Simulation summary

* Co4Sb4TeSe3 (R3): HSE06 density 8.157 g/cm³, mean distance to the nearest neighbour 2.485 Å, lattice constant a 8.568 Å, lattice constant c 10.44 Å, mean distance from Co to its 6 nearest neighbours 2.506 Å
* Na2TeO4 (I4/mmm): r2SCAN density 4.362 g/cm³, mean distance to the nearest neighbour 1.988 Å, lattice constant a 3.884 Å, lattice constant c 11.99 Å, mean distance from the Na site to its 9 nearest neighbours 2.679 Å [experiment: Na2TeO4 (orthorhombic, Pbcn): density = 4.28 g/cm³ (measured density)]
* CuPt (P4/nmm, #129): PBEsol density 16.25 g/cm³, mean distance to the nearest neighbour 2.541 Å, lattice constant a 2.733 Å, lattice constant c 7.073 Å, mean distance from the Cu site to its 12 nearest neighbours 2.605 Å [experiment: CuPt (hongshiite, R-3m): density = 15.75 g/cm³]
* GaAlAs2 (Pmm2): r2SCAN density 4.487 g/cm³, mean distance to the nearest neighbour 2.454 Å, lattice constant a 4.012 Å, lattice constant b 12.03 Å, lattice constant c 5.670 Å, mean distance from the As site to its 4 nearest neighbours 2.456 Å
* Hf8CoRhZn2 (I4/mmm, #139): r2SCAN density 12.59 g/cm³, mean distance to the nearest neighbour 2.847 Å, lattice constant a 4.555 Å, lattice constant c 21.88 Å, mean distance from Rh to its 8 nearest neighbours 2.801 Å, mean distance from Co to its 8 nearest neighbours 2.801 Å
* Cs4GaBr5 (I4, #79): HSE06 density 3.566 g/cm³, mean distance to the nearest neighbour 3.334 Å, lattice constant a 11.30 Å, lattice constant c 7.304 Å, mean distance from the Cs site to its 6 nearest neighbours 3.651 Å
* niobium diselenide (NbSe2) (C2/m, #12): r2SCAN+D3(BJ) density 6.344 g/cm³, mean distance to the nearest neighbour 2.599 Å, mean distance from Nb to its 4 nearest neighbours 2.599 Å [experiment: NbSe2 (P63/mmc): density = 6.28 g/cm³]
* ZrNb3C2P2 (P3m1, #156): r2SCAN density 6.703 g/cm³, mean distance to the nearest neighbour 2.333 Å, lattice constant a 3.335 Å, lattice constant c 11.73 Å, mean distance from the Zr site to its 3 nearest neighbours 2.304 Å
* B1 calcium telluride, +3% isotropic strain within the (110) plane: r2SCAN density 4.098 g/cm³, mean distance to the nearest neighbour 3.215 Å, shortest distance from Te to its first shell of neighbours 3.215 Å, longest distance from Te to its first shell of neighbours 3.291 Å, strain normal to the (110) plane -1.783 % [experiment: unstrained CaTe (B1, Fm-3m): density = 4.33 g/cm³]
* indium niobate (InNbO4) (Cmmm, #65): HSE06 density 6.127 g/cm³, mean distance to the nearest neighbour 1.995 Å, lattice constant a 6.731 Å, lattice constant b 6.980 Å, lattice constant c 3.135 Å, mean distance from the In site to its 6 nearest neighbours 2.154 Å
* cristobalite-type germania (P41212, #92): PBEsol density 3.898 g/cm³, mean distance to the nearest neighbour 1.753 Å, lattice constant a 4.981 Å, lattice constant c 7.185 Å, mean distance from Ge to its 4 nearest neighbours 1.754 Å [experiment: a = 4.99, c = 7.06 Å (α-cristobalite type); GeO2 (amorphous): density = 3600 kg/m³]
* RaNaSF (P4/nmm, #129): HSE06 density 5.194 g/cm³, mean distance to the nearest neighbour 2.750 Å, lattice constant a 4.402 Å, lattice constant c 9.899 Å, mean distance from the Na site to its 4 nearest neighbours 2.779 Å
* Mg2Pd2Al (Immm, #71): r2SCAN density 5.528 g/cm³, mean distance to the nearest neighbour 2.587 Å, lattice constant a 4.018 Å, lattice constant b 5.542 Å, lattice constant c 7.782 Å, mean distance from the Al site to its 4 nearest neighbours 2.463 Å
* AlP (P42/mnm): r2SCAN density 2.247 g/cm³, mean distance to the nearest neighbour 2.352 Å, lattice constant a 6.634 Å, lattice constant c 3.893 Å, mean distance from the P site to its 4 nearest neighbours 2.369 Å [experiment: AlP (cubic, F-43m): density = 2.4 g/cm³ (300 K)]
* Mg2SiTe2Se2 (Fmm2, #42): r2SCAN density 3.787 g/cm³, mean distance to the nearest neighbour 2.439 Å, lattice constant a 8.856 Å, lattice constant b 9.192 Å, lattice constant c 10.55 Å, mean distance from Se to its nearest neighbour 2.291 Å
* LaPtCu4 (P-6m2, #187): r2SCAN density 10.05 g/cm³, mean distance to the nearest neighbour 2.620 Å, lattice constant a 5.182 Å, lattice constant c 4.177 Å, mean distance from the La site to its 18 nearest neighbours 3.216 Å
* InB4P5 (R3m, #160): r2SCAN density 3.625 g/cm³, mean distance to the nearest neighbour 2.015 Å, lattice constant a 3.167 Å, lattice constant c 49.50 Å, mean distance from the B site to its 4 nearest neighbours 1.949 Å
* In4AlAs4Sb (R3m, #160): r2SCAN density 5.271 g/cm³, mean distance to the nearest neighbour 2.607 Å, lattice constant a 4.319 Å, mean distance from the Al site to its 4 nearest neighbours 2.553 Å
* Ca3NbSn2O9 (P-3m1, #164): r2SCAN density 5.059 g/cm³, mean distance to the nearest neighbour 2.149 Å, lattice constant a 5.702 Å, lattice constant c 6.930 Å, mean distance from the Ca site to its 12 nearest neighbours 2.845 Å
* NiAg4Cu2 (I4/mmm, #139): r2SCAN density 9.308 g/cm³, mean distance to the nearest neighbour 2.645 Å, lattice constant a 5.610 Å, lattice constant c 6.997 Å, mean distance from the Ag site to its 10 nearest neighbours 2.709 Å
* MoWFe6Si4 (I4/mmm): r2SCAN density 9.127 g/cm³, mean distance to the nearest neighbour 2.381 Å, lattice constant a 3.841 Å, lattice constant c 17.94 Å, mean distance from W to its 12 nearest neighbours 2.654 Å, mean distance from Mo to its 12 nearest neighbours 2.654 Å
* AgCNS (R3m, #160): HSE06 density 2.928 g/cm³, mean distance to the nearest neighbour 1.549 Å, lattice constant a 4.332 Å, lattice constant c 17.37 Å, mean distance from the Ag site to its first shell of neighbours 2.221 Å [experiment: AgCNS (C2/c): density = 3.746 g/cm³]
* Ta2NbWAg2 (Cmmm): r2SCAN density 13.48 g/cm³, mean distance to the nearest neighbour 2.751 Å, lattice constant a 4.648 Å, lattice constant b 13.99 Å, lattice constant c 3.238 Å, mean distance from the Ag site to its 14 nearest neighbours 3.043 Å
* Cs2SeN2 (R-3m, #166): HSE06 density 3.829 g/cm³, mean distance to the nearest neighbour 2.505 Å, lattice constant a 6.048 Å, lattice constant c 15.31 Å, mean distance from the Se site to its 14 nearest neighbours 3.864 Å